Computed values

compound, space group, method, remark, ΔEf [eV per atom]
Mg2Zn3Se2O3, P1, DFT-r2SCAN, -, -1.60
Pd5ZnBi, "P4/mmm, no. 123", PET-MAD-S 1.6 (machine-learned potential), -, -0.30
Zr2FeZn3, "P6_3/mmc, no. 194", DFT-r2SCAN, doubtful, -0.25
ScTiPbN, "P-6m2, no. 187", MACE-MPA-0 (machine-learned potential), -, -1.09